Simulation summary

cubic calcium titanium oxide, input structure: Cmmm, No. 65
functional: r²SCAN
density: 3.930 g/cc
mean nearest-neighbour (NN) spacing: 2.089 Å
a: 3.858 Å
minimum nearest-neighbour distance for Ti: 1.929 Å
lab value: a = 3.897 Å (cubic perovskite, high-temperature phase, above 1634 K); CaTiO3 (perovskite, Pnma): density = 4.05 g/cm³ (synthetic)

Pb5Si3C2 (Cm)
functional: r2SCAN+SOC
remark: doubtful: it includes the strain energy of another functional's geometry
enthalpy of formation: 0.48 eV per atom

Mo2F5 (C2/c)
functional: HSE
remark: not the ground state
net spin moment: 1.00 Bohr magnetons per atom

Cu2InAlTe4 (I-4)
functional: LDA
me*: 0.07 m₀

CaCH2O3Cl (C2/m), -1.5% biaxial strain in the (001) plane, other dimensions held
functional: HSE06@PBE
theoretical energy gap: 5.21 eV

Ga3AlSbAs3 (Cm)
functional: GGA-PBE
average volume per atom: 25.2 Å³/atom

alpha-gallium(III) oxide, pressure: 1.5 GPa
functional: GGA-PBEsol
relative change in volume ΔV/V0: -0.662 %

Pr2Co12P7 (P-6)
functional: GGA-PBE
average volume per atom: 12.4 Å³/atom

Ge3Si13 (Cm), +1.6% equibiaxial strain in (001), other strain components zero
functional: PET-OMAD-S (machine-learned potential)
strain energy Es: 6.197 meV per atom
⟨σ∥⟩ (tension positive): 2.954 GPa

LaScTa2O8 (Cm), +1.5% equibiaxial strain in (001), other strain components zero
functional: MACE-MPA-0+D3(BJ) (machine-learned potential)
strain energy Es: 5.050 meV per atom
⟨σ∥⟩ (tension positive): 3.870 GPa

rock-salt yttrium monosulfide
functional: GGA-PBE
density: 4.757 g/cc
mean nearest-neighbour (NN) spacing: 2.764 Å
a: 5.528 Å
⟨dNN⟩ (Y site, 6-fold coordination): 2.764 Å
lab value: density = 4.95 g/cm³, a = 5.466 Å (NaCl type)

rock-salt HfN (Fm-3m), +1% biaxial strain in the (001) plane
functional: LDA
DOS within ~0.2 eV of EF: 0.298 states/eV per atom
mean Fermi speed: 10.99 10⁵ m/s
strain energy Es: 5.051 meV per atom
⟨σ∥⟩ (tension positive): 7.253 GPa

Li2CuBi (Fm-3m), pressure: 12 GPa
functional: GGA-PBEsol
remark: without LO-TO splitting
highest phonon wavenumber at q = 0 (without LO–TO splitting): 416 cm⁻¹

Ta (Im-3m), at 20 GPa
functional: GGA-PBE
a: 3.224 Å
density: 17.93 g/cc
mean nearest-neighbour (NN) spacing: 2.792 Å
shortest Ta–neighbor distance in the first coordination shell: 2.792 Å
longest Ta–neighbour distance in the first coordination sphere: 2.792 Å
relative change in volume ΔV/V0: -8.291 %
lab value: Ta (bcc, Im-3m) at ambient pressure: a = 3.3 Å (298 K), density = 16654 kg/m³ (293 K)

GaAlN2 (Cm), +1% biaxial strain in the (100) plane
functional: GGA-PBEsol
average volume per atom: 11.0 Å³/atom

LiBe2Ge2 (P4/nmm)
functional: PET-OMAD-S (machine-learned potential)
elastic modulus C44: 33.27 GPa
Voigt-Reuss-Hill Poisson ratio ν_VRH: 0.268
polycrystalline longitudinal sound velocity: 5.556 km s⁻¹
polycrystalline shear wave velocity: 3.127 km s⁻¹
Debye characteristic temperature from elastic data: 427.8 K

CrFeCoCu (F-43m)
functional: GGA-PBEsol
enthalpy of formation: 0.34 eV per atom

In3GaSb4 (P3m1), +4.5% biaxial strain in the (0001) plane
functional: GGA-PBEsol
remark: doubtful
DOS within ~0.2 eV of EF: 0.068 states/eV per atom
strain energy Es: 35.66 meV per atom

PbSi4C5 (P3m1)
functional: RPBE
hole conductivity effective mass (directional harmonic mean): 0.614 m₀

TaNbMo3 (Cm)
functional: PET-MAD-S 1.6 (machine-learned potential)
enthalpy of formation: -0.10 eV per atom

PbGeSi10 (Cm)
functional: PET-OMat-S (machine-learned potential)
average volume per atom: 22.0 Å³/atom

GeSi2O6 (C222), +2% uniaxial strain along [100], other dimensions held
functional: GGA-PBEsol
theoretical Eg^dir: 4.214 eV

YScAl2O6 (P-3m1)
functional: GGA-PBEsol
enthalpy of formation: -3.39 eV per atom

SnZnO2 (P4mm)
functional: PBE+D3(BJ)
remark: doubtful: the cell is unstable against strain in DFT
elastic modulus C11: 90.58 GPa
elastic modulus C12: 84.04 GPa
elastic modulus C13: 9.21 GPa
elastic modulus C33: 20.13 GPa
elastic modulus C44: -5.25 GPa